{"formula": "O1 Zn1", "case": "nitrogen–vacancy complex (N_O–V_Zn), net magnetization 2 μB (q = +1), 1 μB (q = 0), metastable geometry for q = +1", "xc": "HISS + one-dimensional multiphonon theory with HSE06 coupling", "remark": "one charge is never the lowest (negative U); from an extrapolated curve; other routes probably dominate; such values missed their lab check badly, and real capture can be far faster", "electron trapping cross-section at 300 K, direct multiphonon mechanism, trap charge +1 before capture [cm²]": 1.6e-17}
{"formula": "amorphous multicomponent oxide with In, Ga and Zn cations in a mole ratio of 3:1:1", "case": "O atom (bonded to 2 In, 1 Ga and 1 Zn at 1.85 to 2.64 Å), melt-quench model no. 7, without defects", "xc": "LAK on r2SCAN geometries", "remark": "such values missed their lab check; a learned potential made the glass", "¹⁷O quadrupole coupling C_Q (eQV_zz/h) [MHz]": 3.52}
{"formula": "subsurface P_i in Pd(111)", "case": "1.7 P atoms/nm², lowest-energy site within 2.15 Å below the surface", "xc": "rev-vdW-DF2", "maximum host-atom displacement [Å]": 0.80, "elastic strain energy stored in the host lattice [eV]": 1.60}
{"formula": "O interstitial defect near the Al2O3–GaN(0001) interface", "case": "3.8 Å into the amorphous Al2O3 from interface 1, the Ga face, (0001), of GaN against Al2O3, bonded to 2 Al + 1 Ga at charge 0, bonded to 2 Al + 1 Ga at charge -2, Fermi level at the VBM of GaN, against O2 molecules", "xc": "r²SCAN", "remark": "one site in one model; the defect moves or rebonds away from this site; not checked against measurements", "formation energy of the defect with charge q = 0 [eV]": 0.50, "formation energy of the defect with charge q = -1 [eV]": 1.04}
{"formula": "antipolar orthorhombic (Pbca) HfO2 doped with 12.5 cat.% Pr, charge-compensated by oxygen vacancies on 3.12% of the O sites", "case": "unstressed, disorder represented by a single Hf28Pr4O62 quasirandom cell", "xc": "PBEsol", "remark": "not checked against measurements", "min(a_pc, b_pc, c_pc) [Å]": 5.076, "intermediate pseudocubic lattice parameter [Å]": 5.137, "pseudocubic long-axis length [Å]": 5.235}
{"formula": "tetragonal Mg1 Se2 Zn1", "sg": "P-4m2", "case": "nickel-for-magnesium substitution (Ni_Mg), ordered phase of the alloy", "xc": "HSE06", "remark": "a charge may not be stable; this method missed its lab check", "maximum stable charge state, q_max [e]": 1}
{"formula": "reaction Mo(PhEt)2* → Mo(cyclo[C(CHCH3)CHCHCHCHCH])(PhEt)* + H* on Mo(321) precovered with 7.8 H per nm²", "case": "1.67 nm² cell, PhEt: ethylbenzene", "xc": "harmonic transition-state theory on r2SCAN+rVV10//rev-vdW-DF2", "remark": "the same calculation in rev-vdW-DF2 missed its lab check on clean surfaces' barriers; an adsorbate's ring lies on the surface, and has nearly left its metal; may be too fast, as any rise to the separated fragments isn't counted", "log10 of the forward rate constant in s⁻¹ at 200 °C": 8.0, "log10 of the forward rate constant in s⁻¹ at 300 °C": 8.8, "log10 of the forward rate constant in s⁻¹ at 400 °C": 9.4}
{"formula": "interstitial H near the Ge(001)/GeO2 interface", "case": "0.3 Å deep in the amorphous GeO2 measured from interface #1, number of bonds: 1 to O for charge +1 e, 1 to Ge for charge -1 e", "xc": "HSE06", "remark": "one site in one model; includes a wider rearrangement of the stack; the H stays a proton, with its electrons on the stack's own atoms; not converged with the cell's size; this method missed its lab check", "effective U for charge state 0 [eV]": -1.29}